| formula | theory | remark | hopping diffusion barrier in the easiest direction [eV] |
|---|---|---|---|
| Cu self-adatom on Cu(100) in the presence of 0.25 ML S | PBEsol | not checked against measurements; the added element's arrangement is assumed | 0.822 |